Simulation summary

r²SCAN predicts that an O atom (bonded to 2 In, 1 Ga and 1 Zn; to 2 In and 1 Zn without the defect; 3.42 Å from the defect) at interstitial H (charge -1; as a hydroxyl; nearest metals Ga at 2.5 Å, Zn at 2.7 Å, In at 3.0 Å, In at 3.2 Å and Zn at 3.6 Å) in amorphous InGaZnO4 (remark: such values missed their lab check; a learned potential made the glass; metals trap two of the electrons, and in HSE06 such forms are almost never as stable as charge +1; includes a lasting rearrangement of the glass) has a ¹⁷O quadrupolar coupling constant C_Q of 1.98 MHz and an asymmetry parameter η of the electric field gradient tensor of 0.77.